Simulation summary

TaFeCoNi (Pmmm) by r2SCAN meta-GGA → unsigned quadrupole coupling constant (QCC) of Ni 5.61 MHz, frequency of the uppermost Ni NQR line 3.06 MHz
CaY5Rh6 (Immm) by r2SCAN meta-GGA → wavelength at the reflectance minimum 460 nm, reflectance at the dip 32 %
Ba3ZnIn (Cmcm) by r2SCAN+rVV10 → net spin moment 0.00 Bohr magnetons per atom
Ba<sub>2</sub>Sn<sub>2</sub>Sb<sub>2</sub>As (C2/m), 121Sb Mössbauer effect by r2SCAN+rVV10 → chemical isomer shift of antimony with respect to InSb -0.32 mm/s, Sb Mössbauer quadrupole coupling constant e²qQ 9.38 mm/s, electric field gradient V<sub>zz</sub> at Sb -21.4 ×10²¹ V/m², quadrupole asymmetry parameter for antimony 0.35